Calculations on orthorhombic NiAu₂CuSn₂ (#71) with WC yield a density of states within about 0.2 eV of the Fermi level of 0.441 states/eV per atom.

With HISS, we obtain for tetragonal Ru₂Ni (#139) a density of states within about 0.2 eV of the Fermi level of 0.799 states/eV per atom, a mean Fermi velocity of 5.082 10⁵ m/s, a shear modulus (Hill average) of 144.2 GPa, a Young's modulus (Hill average) of 371.9 GPa, an elastic constant C11 of 477.5 GPa and an elastic constant C12 of 194.5 GPa.

With OFR2, we obtain for cubic VWTiRu (#216) a density of states within about 0.2 eV of the Fermi level of 0.576 states/eV per atom and a mean Fermi velocity of 4.543 10⁵ m/s.

Calculations on hexagonal YCuSn (#186) (keeping the ZrCuSn lattice) with DFT (LDA) yield a density of states within about 0.2 eV of the Fermi level of 0.214 states/eV per atom.

Calculations on CdPd5As (P4/mmm) with PBEsol+SOC yield a density of states within about 0.2 eV of the Fermi level of 0.381 states/eV per atom.

With r²SCAN-L, we obtain for orthorhombic PtPd₂ (#63) (uniaxial strain ε = -4.5% along [001]) a density of states within about 0.2 eV of the Fermi level of 1.878 states/eV per atom, an energy relative to the unstrained cell of 5.030 meV/atom and a uniaxial stress, positive in tension of -2.199 GPa.

Calculations on W2VC3 (Cm) with DFT-r2SCAN yield a density of states within about 0.2 eV of the Fermi level of 0.547 states/eV per atom, a Drude plasma energy (mean over directions) of 4.045 eV and a resistivity times mean free path, ρλ (mean over directions) of 11.27 10⁻¹⁶ Ω m².

Calculations on cubic Mn₂CoSn (#216) (uniaxial strain ε = +2.4% along [111]) with DFT-r2SCAN yield a density of states within about 0.2 eV of the Fermi level of 0.210 states/eV per atom, a mean Fermi velocity of 8.127 10⁵ m/s, a spin polarisation near the Fermi level of 57.02 %, a largest spin moment on one atom of 3.927 μB, an energy relative to the unstrained cell of 4.099 meV/atom and a uniaxial stress, positive in tension of 3.549 GPa.